Relaxed structures from a DFT study of these cases:
- bis(ethylcyclopentadienyl)ruthenium adsorbed on a full inhibitor layer of acetone (bound by acetone → C3H5O* + ½ H2; 4.4 per nm²) on bare Ru(0001)
- the reaction Ru(EtCp)2 → C14H17Ru* + H* (by C-H scission; Ru(EtCp)2 = bis(ethylcyclopentadienyl)ruthenium) at a full inhibitor layer of acetone (bound by acetone → C3H5O* + ½ H2; 4.4 per nm²) on bare Ru(0001)
- bis(ethylcyclopentadienyl)ruthenium adsorbed on a full inhibitor layer of acetone (bound by acetone → C3H5O* + ½ H2; 4.4 per nm²), less one molecule per cell, on bare Ru(0001)
- the reaction Ru(EtCp)2 → C14H17Ru* + H* (by C-H scission; Ru(EtCp)2 = bis(ethylcyclopentadienyl)ruthenium) at a full inhibitor layer of acetone (bound by acetone → C3H5O* + ½ H2; 4.4 per nm²), less one molecule per cell, on bare Ru(0001)

They can include metastable forms and reference structures, such as a clean host or a free molecule. Learned potentials proposed many of the starting structures, and made any amorphous part.

A slab (C35H53O7Ru101), relaxed in r2SCAN+rVV10 with the first 50 atoms held:
196
Lattice="13.485 0 0 -6.7425 11.6784 0 0 0 30" pbc="T T F"
Ru 0 1.557 6
Ru 2.697 1.557 6
Ru 5.394 1.557 6
Ru 8.091 1.557 6
Ru 10.788 1.557 6
Ru -1.349 3.893 6
Ru 1.348 3.893 6
Ru 4.045 3.893 6
Ru 6.742 3.893 6
Ru 9.439 3.893 6
Ru -2.697 6.229 6
Ru 0 6.229 6
Ru 2.697 6.229 6
Ru 5.394 6.229 6
Ru 8.091 6.229 6
Ru -4.046 8.564 6
Ru -1.349 8.564 6
Ru 1.348 8.564 6
Ru 4.045 8.564 6
Ru 6.742 8.564 6
Ru -5.394 10.9 6
Ru -2.697 10.9 6
Ru 0 10.9 6
Ru 2.697 10.9 6
Ru 5.394 10.9 6
Ru 1.348 0.779 8.126
Ru 4.045 0.779 8.126
Ru 6.742 0.779 8.126
Ru 9.439 0.779 8.126
Ru 12.136 0.779 8.126
Ru 0 3.114 8.126
Ru 2.697 3.114 8.126
Ru 5.394 3.114 8.126
Ru 8.091 3.114 8.126
Ru 10.788 3.114 8.126
Ru -1.349 5.45 8.126
Ru 1.348 5.45 8.126
Ru 4.045 5.45 8.126
Ru 6.742 5.45 8.126
Ru 9.439 5.45 8.126
Ru -2.697 7.786 8.126
Ru 0 7.786 8.126
Ru 2.697 7.786 8.126
Ru 5.394 7.786 8.126
Ru 8.091 7.786 8.126
Ru -4.046 10.121 8.126
Ru -1.349 10.121 8.126
Ru 1.348 10.121 8.126
Ru 4.045 10.121 8.126
Ru 6.742 10.121 8.126
Ru 2.706 1.544 10.242
Ru 5.399 1.564 10.233
Ru 8.091 1.562 10.242
Ru -2.711 6.226 10.238
Ru 2.696 6.227 10.243
Ru 5.386 6.221 10.249
Ru 8.086 6.225 10.249
Ru -4.053 8.572 10.235
Ru 1.344 8.566 10.232
Ru 4.043 8.569 10.245
Ru -0.007 10.888 10.245
Ru 2.691 10.881 10.242
Ru 5.402 10.902 10.249
Ru 0.003 1.553 10.253
Ru 10.798 1.561 10.258
Ru -1.365 3.89 10.259
Ru 1.344 3.897 10.256
Ru 4.042 3.892 10.261
Ru 6.731 3.893 10.266
Ru 9.433 3.896 10.271
Ru -0.007 6.218 10.257
Ru -1.349 8.566 10.255
Ru 6.748 8.574 10.253
Ru -5.399 10.895 10.26
Ru -2.702 10.886 10.26
Ru 9.444 0.777 12.238
Ru 12.127 0.726 12.343
Ru 1.386 0.824 12.312
Ru 6.755 0.765 12.267
Ru -0.05 3.139 12.306
Ru 2.659 3.075 12.285
Ru 5.377 3.098 12.32
Ru 8.071 3.1 12.333
Ru 10.747 3.104 12.339
Ru -1.337 5.473 12.307
Ru 1.352 5.465 12.305
Ru 6.712 5.453 12.3
Ru 9.443 5.47 12.314
Ru -2.703 7.802 12.261
Ru -0.006 7.784 12.265
Ru 2.71 7.797 12.285
Ru 5.4 7.798 12.253
Ru -4.052 10.094 12.283
Ru -1.366 10.076 12.337
Ru 4.046 10.139 12.308
Ru 6.78 10.133 12.335
Ru 4.074 0.76 12.362
Ru 4.012 5.501 12.365
Ru 8.084 7.742 12.378
Ru 1.31 10.145 12.367
O 2.208 1.928 14.085
C 3.638 6.754 14.145
C 4.535 11.424 14.145
H 6.792 5.814 14.248
C 7.195 6.872 14.175
H 2.933 7.662 14.168
H 4.119 10.341 14.179
H 6.982 0.353 14.265
C 4.618 1.739 14.259
H 4.67 2.854 14.29
C 0.947 11.169 14.258
C 3.302 1.17 14.37
O -0.108 3.308 14.391
C -1.149 5.465 14.43
O 1.658 5.492 14.358
O 9.335 5.853 14.35
O -0.998 9.799 14.38
O 6.688 10.452 14.403
C 8.152 3.066 14.475
O 10.542 3.056 14.473
C 8.598 6.941 14.504
C 2.925 5.606 14.622
C 0.281 9.947 14.606
H 10.584 0.407 14.667
H -2.198 5.379 14.743
H 4.536 7.019 14.696
H 6.539 7.573 14.69
C 5.874 11.43 14.668
H 7.833 2.06 14.795
H 1.853 11.405 14.813
H 5.382 1.267 14.867
H -0.794 6.397 14.885
H 7.448 3.738 14.98
C -0.425 4.329 15.021
H -4.576 11.148 15.028
C 9.475 3.218 15.093
H -3.343 8.25 15.238
C 3.06 0.027 15.319
H 0.728 7.943 15.263
H -2.825 11.032 15.341
C -4.375 7.973 15.469
H -5.002 8.866 15.452
H 0.479 1.158 15.555
H 3.062 3.73 15.638
C 0.909 8.977 15.566
C 3.464 4.741 15.72
H 4.555 4.715 15.715
H 1.982 9.138 15.666
C 13.006 0.682 15.768
H 5.492 9.163 15.755
H 12.257 1.459 15.915
H 2.893 0.427 16.329
C -0.117 4.353 16.491
H 9.091 7.548 16.482
H 0.441 9.123 16.548
C 9.576 3.533 16.558
H 9.616 4.623 16.647
C 4.935 8.899 16.642
H 13.101 0.075 16.677
H 3.137 5.164 16.679
H 0.433 5.266 16.724
H 0.467 3.48 16.78
H 10.491 3.117 16.979
H 5.531 6.773 16.993
H 8.706 3.179 17.109
H -1.049 4.386 17.061
H 3.847 10.794 17.142
C 4.959 7.634 17.306
C 4.074 9.766 17.386
H -5.134 10.066 17.702
C 4.114 7.705 18.461
C 3.57 9.03 18.503
H 5.068 5.041 18.581
Ru 5.741 9.157 18.647
C -5.691 9.89 18.61
H 0.063 0.183 18.982
H 2.863 6.1 19.061
H 8.259 7.752 19.09
C 7.743 8.665 19.343
H 2.882 9.397 19.251
C 6.971 10.84 19.289
C 3.786 6.589 19.402
C 4.888 5.545 19.532
H 5.822 6.015 19.843
H 4.009 11.577 20.117
H 4.619 4.782 20.263
H 3.555 7.015 20.383
C 6.4 10.211 20.444
H 11.964 1.107 20.538
C 6.888 8.864 20.471
C 11.374 0.278 20.93
H 6.65 8.131 21.228
C 5.526 10.85 21.476
H 10.725 0.676 21.711
H 4.916 10.073 21.944
H 6.162 11.259 22.272

A slab (C35H53O7Ru101), relaxed in r2SCAN+rVV10 with the first 50 atoms held:
196
Lattice="13.485 0 0 -6.7425 11.6784 0 0 0 30" pbc="T T F"
Ru 0 1.557 6
Ru 2.697 1.557 6
Ru 5.394 1.557 6
Ru 8.091 1.557 6
Ru 10.788 1.557 6
Ru -1.349 3.893 6
Ru 1.348 3.893 6
Ru 4.045 3.893 6
Ru 6.742 3.893 6
Ru 9.439 3.893 6
Ru -2.697 6.229 6
Ru 0 6.229 6
Ru 2.697 6.229 6
Ru 5.394 6.229 6
Ru 8.091 6.229 6
Ru -4.046 8.564 6
Ru -1.349 8.564 6
Ru 1.348 8.564 6
Ru 4.045 8.564 6
Ru 6.742 8.564 6
Ru -5.394 10.9 6
Ru -2.697 10.9 6
Ru 0 10.9 6
Ru 2.697 10.9 6
Ru 5.394 10.9 6
Ru 1.348 0.779 8.126
Ru 4.045 0.779 8.126
Ru 6.742 0.779 8.126
Ru 9.439 0.779 8.126
Ru 12.136 0.779 8.126
Ru 0 3.114 8.126
Ru 2.697 3.114 8.126
Ru 5.394 3.114 8.126
Ru 8.091 3.114 8.126
Ru 10.788 3.114 8.126
Ru -1.349 5.45 8.126
Ru 1.348 5.45 8.126
Ru 4.045 5.45 8.126
Ru 6.742 5.45 8.126
Ru 9.439 5.45 8.126
Ru -2.697 7.786 8.126
Ru 0 7.786 8.126
Ru 2.697 7.786 8.126
Ru 5.394 7.786 8.126
Ru 8.091 7.786 8.126
Ru -4.046 10.121 8.126
Ru -1.349 10.121 8.126
Ru 1.348 10.121 8.126
Ru 4.045 10.121 8.126
Ru 6.742 10.121 8.126
Ru 2.703 1.55 10.238
Ru 5.394 1.564 10.214
Ru 8.08 1.565 10.24
Ru -2.7 6.226 10.227
Ru 2.699 6.219 10.244
Ru 5.4 6.213 10.248
Ru 8.084 6.217 10.244
Ru -4.045 8.573 10.231
Ru 1.336 8.56 10.248
Ru 4.044 8.57 10.245
Ru 6.739 8.58 10.246
Ru -2.713 10.891 10.247
Ru -0.008 10.905 10.248
Ru -0.001 1.547 10.251
Ru 10.794 1.553 10.257
Ru -1.363 3.889 10.257
Ru 1.348 3.899 10.252
Ru 4.046 3.893 10.253
Ru 6.735 3.901 10.279
Ru 9.433 3.885 10.267
Ru -0.001 6.224 10.256
Ru -1.353 8.557 10.271
Ru -5.4 10.896 10.267
Ru 2.691 10.89 10.255
Ru 5.395 10.905 10.251
Ru 12.113 0.724 12.345
Ru 1.385 0.816 12.304
Ru 6.721 0.79 12.26
Ru 9.379 0.794 12.262
Ru -0.036 3.117 12.289
Ru 2.669 3.082 12.283
Ru 5.38 3.097 12.31
Ru 10.765 3.104 12.33
Ru -1.311 5.443 12.311
Ru 6.756 5.446 12.323
Ru 1.371 5.455 12.316
Ru 9.478 5.488 12.284
Ru -2.726 7.726 12.306
Ru 0.002 7.817 12.339
Ru 2.727 7.785 12.267
Ru 5.399 7.783 12.253
Ru 8.044 7.774 12.334
Ru -4.05 10.112 12.276
Ru -1.382 10.129 12.31
Ru 1.328 10.081 12.313
Ru 4.051 10.142 12.313
Ru 6.768 10.129 12.33
Ru 4.058 0.754 12.353
Ru 8.079 3.089 12.37
Ru 4.03 5.488 12.379
O 2.323 2.047 14.101
O -3.679 6.61 14.11
H 8.957 0.953 14.195
C 4.733 1.696 14.195
C 8.42 1.942 14.228
C 3.732 6.737 14.154
C 7.403 6.887 14.217
H 3.054 7.644 14.184
C 0.607 8.831 14.227
H 1.173 9.843 14.181
H 4.185 10.311 14.183
C 4.619 11.385 14.204
H 4.88 2.809 14.263
H 7.287 5.773 14.303
C 3.373 1.235 14.381
O 10.508 3.052 14.433
O -0.082 3.174 14.373
C -1.092 5.339 14.419
O 1.744 5.456 14.373
C 8.74 7.394 14.392
O -1.415 10.012 14.429
O 6.738 10.37 14.426
C 3.033 5.55 14.58
C 9.254 3 14.715
H 4.636 6.992 14.707
H 10.688 0.353 14.756
H 5.48 1.143 14.763
H 7.484 1.794 14.765
H -2.114 5.366 14.813
H -0.591 6.225 14.815
H 6.637 7.436 14.76
H 1.236 8.145 14.783
C 5.931 11.316 14.758
C -0.642 9.106 14.871
C -0.439 4.17 15.017
H -3.541 9.017 15.071
H -4.572 11.318 15.155
C 3.064 0.204 15.425
C -4.451 8.492 15.363
H -5.269 9.204 15.414
H 0.468 1.15 15.551
H 3.179 3.673 15.592
H 4.695 4.625 15.591
H 9.133 4.943 15.612
H -2.846 11.197 15.558
C 3.607 4.674 15.654
H 7.661 3.947 15.822
C 8.75 3.935 15.776
C 13.091 0.557 15.86
H -1.853 7.671 15.879
H 2.847 9.685 15.968
H 12.286 1.236 16.137
C -1.065 8.39 16.117
H 2.864 0.722 16.373
H -4.295 8.056 16.359
H 6.317 9.027 16.417
C -0.234 4.137 16.504
H 2.202 7.107 16.495
H 3.345 5.106 16.63
H -0.235 7.872 16.593
H 9.134 3.582 16.74
H 6.641 11.625 16.721
H 0.474 3.357 16.781
H -1.491 9.121 16.808
H 0.115 5.109 16.854
H 5.776 6.416 16.865
C 2.63 9.265 16.94
H -1.199 3.94 16.983
C 2.299 7.904 17.219
C 6.126 8.569 17.377
C 5.831 7.192 17.613
C 2.621 9.977 18.177
Ru 4.14 8.414 18.258
H 2.826 11.029 18.304
C 2.079 7.764 18.627
C 6.122 9.238 18.638
H 1.94 5.655 18.722
H 6.313 10.289 18.794
C 5.639 7.018 19.017
C 2.281 9.055 19.214
H 0.519 6.498 19.301
C 1.617 6.517 19.313
H 5.421 6.085 19.516
C 5.817 8.284 19.663
H 2.179 9.296 20.261
C 2.107 6.374 20.747
H 3.198 6.383 20.777
C 5.782 8.529 21.138
H 4.43 10.215 21.089
H 1.754 5.442 21.19
H 6.131 10.673 21.163
H 1.75 7.194 21.373
C 5.396 9.951 21.523
H 5.087 7.818 21.594
H 6.77 8.297 21.556
H 5.332 10.058 22.606

A slab (C21H35O7Ru100), relaxed in r2SCAN+rVV10 with the first 50 atoms held:
163
Lattice="13.485 0 0 -6.7425 11.6784 0 0 0 25" pbc="T T F"
Ru 0 1.557 6
Ru 2.697 1.557 6
Ru 5.394 1.557 6
Ru 8.091 1.557 6
Ru 10.788 1.557 6
Ru -1.349 3.893 6
Ru 1.348 3.893 6
Ru 4.045 3.893 6
Ru 6.742 3.893 6
Ru 9.439 3.893 6
Ru -2.697 6.229 6
Ru 0 6.229 6
Ru 2.697 6.229 6
Ru 5.394 6.229 6
Ru 8.091 6.229 6
Ru -4.046 8.564 6
Ru -1.349 8.564 6
Ru 1.348 8.564 6
Ru 4.045 8.564 6
Ru 6.742 8.564 6
Ru -5.394 10.9 6
Ru -2.697 10.9 6
Ru 0 10.9 6
Ru 2.697 10.9 6
Ru 5.394 10.9 6
Ru 1.348 0.779 8.126
Ru 4.045 0.779 8.126
Ru 6.742 0.779 8.126
Ru 9.439 0.779 8.126
Ru 12.136 0.779 8.126
Ru 0 3.114 8.126
Ru 2.697 3.114 8.126
Ru 5.394 3.114 8.126
Ru 8.091 3.114 8.126
Ru 10.788 3.114 8.126
Ru -1.349 5.45 8.126
Ru 1.348 5.45 8.126
Ru 4.045 5.45 8.126
Ru 6.742 5.45 8.126
Ru 9.439 5.45 8.126
Ru -2.697 7.786 8.126
Ru 0 7.786 8.126
Ru 2.697 7.786 8.126
Ru 5.394 7.786 8.126
Ru 8.091 7.786 8.126
Ru -4.046 10.121 8.126
Ru -1.349 10.121 8.126
Ru 1.348 10.121 8.126
Ru 4.045 10.121 8.126
Ru 6.742 10.121 8.126
Ru -0.001 1.547 10.249
Ru 2.704 1.55 10.237
Ru 5.394 1.566 10.215
Ru 8.08 1.564 10.239
Ru -2.7 6.228 10.228
Ru 2.7 6.219 10.242
Ru 8.084 6.217 10.243
Ru -4.045 8.574 10.232
Ru 4.042 8.57 10.247
Ru 6.739 8.579 10.243
Ru -2.712 10.891 10.248
Ru 10.793 1.553 10.256
Ru -1.362 3.889 10.255
Ru 1.347 3.898 10.252
Ru 4.046 3.89 10.253
Ru 6.737 3.898 10.278
Ru 9.432 3.886 10.267
Ru -0.002 6.227 10.26
Ru 5.399 6.212 10.254
Ru -1.352 8.556 10.275
Ru 1.34 8.559 10.251
Ru -5.399 10.896 10.266
Ru -0.009 10.905 10.251
Ru 2.692 10.889 10.255
Ru 5.395 10.904 10.25
Ru 5.405 7.786 12.249
Ru 12.112 0.723 12.342
Ru 1.384 0.818 12.302
Ru 6.721 0.79 12.26
Ru 9.381 0.793 12.26
Ru -0.038 3.115 12.287
Ru 2.665 3.082 12.284
Ru 5.379 3.1 12.312
Ru 10.763 3.104 12.327
Ru -1.319 5.439 12.308
Ru 6.753 5.449 12.322
Ru 1.366 5.458 12.31
Ru 9.477 5.49 12.284
Ru -2.728 7.728 12.309
Ru 2.727 7.771 12.271
Ru 8.044 7.778 12.336
Ru -4.049 10.112 12.277
Ru -1.382 10.127 12.313
Ru 1.33 10.084 12.314
Ru 4.053 10.14 12.312
Ru 6.768 10.129 12.328
Ru 4.06 0.757 12.355
Ru 8.08 3.088 12.37
Ru 4.037 5.488 12.358
Ru 0.009 7.819 12.35
O 2.311 2.04 14.099
O -3.703 6.616 14.114
H 8.955 0.944 14.191
C 4.723 1.711 14.2
C 8.412 1.93 14.221
C 3.692 6.667 14.19
C 7.373 6.873 14.203
H 3.073 7.615 14.178
C 0.654 8.86 14.248
H 1.189 9.886 14.188
H 4.173 10.323 14.186
C 4.624 11.39 14.204
H 4.856 2.827 14.267
H 7.269 5.755 14.283
C 3.367 1.234 14.377
O 10.5 3.043 14.426
O -0.103 3.165 14.371
C -1.131 5.323 14.415
O 1.669 5.455 14.397
C 8.707 7.388 14.397
O -1.41 9.985 14.429
O 6.742 10.366 14.42
C 9.242 2.994 14.702
C 2.925 5.556 14.677
H 4.611 6.88 14.736
H 10.701 0.367 14.756
H 5.473 1.166 14.77
H 7.478 1.781 14.757
H -2.148 5.376 14.816
H -0.608 6.2 14.801
H 6.602 7.409 14.754
H 1.297 8.192 14.814
C 5.937 11.31 14.757
C -0.616 9.09 14.863
C -0.492 4.147 15.016
H -3.633 9.041 15.12
H -4.564 11.3 15.14
C 3.067 0.193 15.413
C -4.509 8.458 15.407
H 8.125 9.124 15.517
H -2.837 11.192 15.54
H 0.481 1.135 15.555
H 3.083 3.646 15.618
H 9.119 4.937 15.598
H 7.649 3.94 15.808
C 8.738 3.929 15.762
C 3.459 4.66 15.752
H 4.548 4.666 15.78
C 13.1 0.547 15.862
H -1.876 7.678 15.852
H 12.299 1.23 16.137
C -1.043 8.343 16.091
H 2.863 0.7 16.366
H -4.295 7.979 16.373
C -0.337 4.095 16.508
H -0.232 7.76 16.523
H 9.122 3.576 16.727
H 3.087 5.033 16.714
H 6.645 11.614 16.723
H 0.36 3.311 16.8
H -1.408 9.069 16.823
H -1.318 3.892 16.949
H -0.002 5.062 16.884

A slab (C21H35O7Ru100), relaxed in r2SCAN+rVV10 with the first 50 atoms held:
163
Lattice="13.485 0 0 -6.7425 11.6784 0 0 0 25" pbc="T T F"
Ru 0 1.557 6
Ru 2.697 1.557 6
Ru 5.394 1.557 6
Ru 8.091 1.557 6
Ru 10.788 1.557 6
Ru -1.349 3.893 6
Ru 1.348 3.893 6
Ru 4.045 3.893 6
Ru 6.742 3.893 6
Ru 9.439 3.893 6
Ru -2.697 6.229 6
Ru 0 6.229 6
Ru 2.697 6.229 6
Ru 5.394 6.229 6
Ru 8.091 6.229 6
Ru -4.046 8.564 6
Ru -1.349 8.564 6
Ru 1.348 8.564 6
Ru 4.045 8.564 6
Ru 6.742 8.564 6
Ru -5.394 10.9 6
Ru -2.697 10.9 6
Ru 0 10.9 6
Ru 2.697 10.9 6
Ru 5.394 10.9 6
Ru 1.348 0.779 8.126
Ru 4.045 0.779 8.126
Ru 6.742 0.779 8.126
Ru 9.439 0.779 8.126
Ru 12.136 0.779 8.126
Ru 0 3.114 8.126
Ru 2.697 3.114 8.126
Ru 5.394 3.114 8.126
Ru 8.091 3.114 8.126
Ru 10.788 3.114 8.126
Ru -1.349 5.45 8.126
Ru 1.348 5.45 8.126
Ru 4.045 5.45 8.126
Ru 6.742 5.45 8.126
Ru 9.439 5.45 8.126
Ru -2.697 7.786 8.126
Ru 0 7.786 8.126
Ru 2.697 7.786 8.126
Ru 5.394 7.786 8.126
Ru 8.091 7.786 8.126
Ru -4.046 10.121 8.126
Ru -1.349 10.121 8.126
Ru 1.348 10.121 8.126
Ru 4.045 10.121 8.126
Ru 6.742 10.121 8.126
Ru 0.003 1.554 10.241
Ru 2.687 1.556 10.246
Ru 5.393 1.572 10.239
Ru 8.083 1.566 10.242
Ru 10.806 1.55 10.246
Ru -2.703 6.22 10.249
Ru 2.691 6.235 10.248
Ru 5.404 6.215 10.237
Ru 8.095 6.215 10.249
Ru -4.025 8.571 10.23
Ru 6.751 8.566 10.24
Ru -5.388 10.901 10.248
Ru -2.719 10.896 10.247
Ru -0.006 10.893 10.204
Ru 5.401 10.907 10.247
Ru -1.35 3.89 10.259
Ru 1.344 3.892 10.263
Ru 4.052 3.88 10.261
Ru 6.731 3.9 10.259
Ru 9.436 3.891 10.263
Ru -0.004 6.231 10.256
Ru -1.35 8.552 10.256
Ru 1.351 8.571 10.261
Ru 4.038 8.57 10.269
Ru 2.701 10.878 10.256
Ru 6.734 0.743 12.25
Ru 12.138 0.706 12.349
Ru 1.359 0.764 12.274
Ru 4.035 0.792 12.305
Ru 9.385 0.797 12.262
Ru 8.082 3.043 12.331
Ru -0.024 3.118 12.319
Ru 2.676 3.098 12.321
Ru 10.786 3.086 12.316
Ru 9.426 5.423 12.331
Ru -1.353 5.462 12.314
Ru 1.36 5.455 12.303
Ru 4.06 5.465 12.285
Ru 2.756 7.742 12.343
Ru -2.695 7.794 12.281
Ru 0.018 7.794 12.339
Ru 5.423 7.785 12.252
Ru 8.124 7.799 12.275
Ru -4.03 10.121 12.286
Ru -1.399 10.104 12.294
Ru 4.067 10.134 12.319
Ru 6.78 10.1 12.299
Ru 5.37 3.057 12.36
Ru 6.781 5.488 12.378
Ru 1.336 10.115 12.382
C -0.068 10.517 14.039
H 4.122 0.882 14.147
H 9.063 0.865 14.11
H 4.124 5.64 14.12
C 7.167 6.911 14.074
C 4.749 1.873 14.23
C 8.602 1.92 14.23
C 3.538 6.652 14.213
H 8.018 7.687 14.16
H -1.154 10.151 14.179
H 4.238 10.461 14.259
C 4.825 11.434 14.269
O 10.684 2.983 14.431
O 2.764 3.121 14.439
O -0.092 3.311 14.396
O 8.941 5.341 14.368
C -1.305 5.397 14.437
O 1.468 5.563 14.395
O 0.4 8.196 14.352
C 0.839 9.445 14.449
O 6.763 10.082 14.401
C 7.659 5.622 14.509
H 6.299 7.309 14.605
H 0.051 11.461 14.577
C 6.172 11.185 14.69
H 11.029 0.505 14.842
H 5.622 1.587 14.818
H 7.71 1.712 14.823
H -2.337 5.323 14.802
H 4.217 7.269 14.805
C 3.861 2.759 14.939
H -0.904 6.327 14.857
C 2.342 6.279 14.938
C 9.597 2.669 14.968
C -0.561 4.269 15.028
H 1.145 0.665 15.225
H 6.927 3.812 15.398
H 2.733 9.131 15.426
C 1.832 9.732 15.545
H 2.117 10.785 15.545
C 0.145 0.444 15.613
C 6.904 4.886 15.576
H 5.865 5.21 15.594
H -0.392 1.379 15.744
C 9.444 2.984 16.426
C 4.13 3.186 16.353
C 2.145 6.609 16.386
C -0.408 4.2 16.523
H 3.97 4.259 16.47
H 1.171 7.078 16.521
H 1.382 9.494 16.517
H 9.713 4.025 16.61
H 7.356 5.095 16.554
H -6.472 11.612 16.574
H 5.132 2.926 16.688
H 8.441 2.785 16.793
H 0.536 3.715 16.777
H 2.929 7.254 16.778
H -1.224 3.585 16.913
H 2.145 5.67 16.947
H 10.143 2.347 16.979
H 3.403 2.678 16.995
H -0.478 5.184 16.982

A slab (C35H53O7Ru101), relaxed in r2SCAN+rVV10 with the first 50 atoms held:
196
Lattice="13.485 0 0 -6.7425 11.6784 0 0 0 30" pbc="T T F"
Ru 0 1.557 6
Ru 2.697 1.557 6
Ru 5.394 1.557 6
Ru 8.091 1.557 6
Ru 10.788 1.557 6
Ru -1.349 3.893 6
Ru 1.348 3.893 6
Ru 4.045 3.893 6
Ru 6.742 3.893 6
Ru 9.439 3.893 6
Ru -2.697 6.229 6
Ru 0 6.229 6
Ru 2.697 6.229 6
Ru 5.394 6.229 6
Ru 8.091 6.229 6
Ru -4.046 8.564 6
Ru -1.349 8.564 6
Ru 1.348 8.564 6
Ru 4.045 8.564 6
Ru 6.742 8.564 6
Ru -5.394 10.9 6
Ru -2.697 10.9 6
Ru 0 10.9 6
Ru 2.697 10.9 6
Ru 5.394 10.9 6
Ru 1.348 0.779 8.126
Ru 4.045 0.779 8.126
Ru 6.742 0.779 8.126
Ru 9.439 0.779 8.126
Ru 12.136 0.779 8.126
Ru 0 3.114 8.126
Ru 2.697 3.114 8.126
Ru 5.394 3.114 8.126
Ru 8.091 3.114 8.126
Ru 10.788 3.114 8.126
Ru -1.349 5.45 8.126
Ru 1.348 5.45 8.126
Ru 4.045 5.45 8.126
Ru 6.742 5.45 8.126
Ru 9.439 5.45 8.126
Ru -2.697 7.786 8.126
Ru 0 7.786 8.126
Ru 2.697 7.786 8.126
Ru 5.394 7.786 8.126
Ru 8.091 7.786 8.126
Ru -4.046 10.121 8.126
Ru -1.349 10.121 8.126
Ru 1.348 10.121 8.126
Ru 4.045 10.121 8.126
Ru 6.742 10.121 8.126
Ru 0.001 1.548 10.243
Ru 2.684 1.552 10.244
Ru 5.395 1.579 10.245
Ru 8.085 1.571 10.239
Ru 10.799 1.558 10.232
Ru 6.735 3.905 10.246
Ru 2.691 6.235 10.244
Ru 5.408 6.213 10.233
Ru 8.097 6.217 10.249
Ru 1.357 8.572 10.25
Ru 4.038 8.562 10.249
Ru 6.755 8.579 10.242
Ru -0.003 10.892 10.208
Ru 2.697 10.885 10.248
Ru 5.4 10.899 10.245
Ru -1.347 3.892 10.258
Ru 1.348 3.892 10.255
Ru 4.052 3.886 10.255
Ru 9.439 3.898 10.261
Ru -2.7 6.218 10.259
Ru -0.002 6.23 10.255
Ru -4.021 8.577 10.251
Ru -1.348 8.551 10.254
Ru -5.379 10.89 10.263
Ru -2.723 10.894 10.258
Ru 6.75 0.756 12.241
Ru 9.386 0.799 12.247
Ru 5.419 7.791 12.242
Ru 12.106 0.721 12.318
Ru 1.343 0.773 12.277
Ru 4.061 0.858 12.31
Ru -0.012 3.103 12.296
Ru 2.678 3.103 12.318
Ru 8.083 3.061 12.323
Ru 10.782 3.091 12.314
Ru -1.337 5.439 12.314
Ru 9.428 5.43 12.333
Ru 1.367 5.452 12.299
Ru 4.063 5.472 12.279
Ru 2.761 7.741 12.335
Ru -2.663 7.772 12.295
Ru 0.04 7.793 12.327
Ru 8.101 7.796 12.266
Ru -1.312 10.097 12.29
Ru 4.045 10.128 12.294
Ru 6.745 10.136 12.334
Ru 5.38 3.085 12.351
Ru 6.789 5.48 12.371
Ru 1.345 10.123 12.388
Ru -4.091 10.055 12.478
H -2.664 10.952 13.136
C 7.149 6.916 14.042
H 8.853 0.997 14.113
H 4.157 5.668 14.112
H 4.064 10.328 14.141
C 0.021 10.492 14.086
C 4.485 11.408 14.138
H 4.227 1.023 14.159
C 4.811 2.022 14.242
C 3.542 6.663 14.208
H 7.948 7.739 14.163
H -1.053 10.129 14.193
C 8.509 2.074 14.263
O 0.485 8.163 14.349
O 10.678 2.967 14.434
O 2.757 3.14 14.438
O -0.027 3.232 14.363
C -1.24 5.304 14.427
O 8.947 5.386 14.386
O 1.493 5.538 14.392
O 6.587 10.405 14.413
C 7.661 5.649 14.519
H 6.233 7.278 14.514
C 0.912 9.41 14.484
H -1.828 8.008 14.578
C -4.003 10.121 14.624
H 0.125 11.434 14.631
H 10.533 0.354 14.688
C 5.778 11.339 14.74
H 5.682 1.752 14.84
H -2.259 5.295 14.831
H -0.763 6.209 14.809
H 4.206 7.295 14.802
H 1.726 0.423 14.887
H 7.612 1.945 14.87
C 2.361 6.254 14.94
C 9.579 2.735 14.987
C 3.865 2.848 14.954
C -0.511 4.169 15.017
H -3.373 7.396 15.165
C -4.332 11.358 15.278
H -0.188 1.523 15.407
C -2.551 8.073 15.413
H 6.905 3.866 15.458
H 2.804 9.082 15.476
C -3.078 9.466 15.528
C 6.911 4.944 15.608
H 5.882 5.296 15.636
C 1.896 9.674 15.592
H 2.167 10.729 15.627
C 12.867 0.617 15.84
H 6.489 7.867 16.31
H 11.97 0.913 16.391
C 9.471 3.064 16.447
C 4.1 3.324 16.358
H 4.13 4.415 16.391
C 2.179 6.549 16.398
H 0.12 0.167 16.502
C -0.355 4.075 16.508
C -3.542 11.538 16.455
H 9.765 4.102 16.612
H 7.376 5.164 16.577
H 1.206 7.015 16.557
H 1.434 9.407 16.551
C -2.742 10.367 16.603
H -1.711 6.537 16.698
C -1.862 7.613 16.696
H 5.015 2.928 16.792
H 8.473 2.894 16.841
H 0.487 3.429 16.758
H 2.967 7.183 16.801
H -0.886 8.092 16.81
Ru -4.797 9.798 16.782
H -1.267 3.636 16.922
H 2.183 5.597 16.936
H 10.171 2.422 16.992
H 3.245 3.016 16.965
H -0.229 5.058 16.956
H 3.199 0.72 17.107
C 7.023 8.373 17.095
H -2.044 10.176 17.406
H 5.792 10.205 17.412
H 8.734 6.994 17.529
H -2.473 7.87 17.563
C 8.202 7.909 17.748
C 6.66 9.62 17.674
C -4.925 8.877 18.738
C 7.608 9.949 18.693
H 0.344 0.292 19.053
H 2.851 0.094 19.372
H -4.075 8.814 19.401
C -5.946 11.137 19.601
C -4.601 11.564 20.175
H 6.852 10.91 20.427
H 2.037 0.781 20.79
H -4.171 10.782 20.803
